* SnBiSbSe4, nanosheet: DFT (PBE) mean in-plane Young's modulus of the sheet 80.78 N/m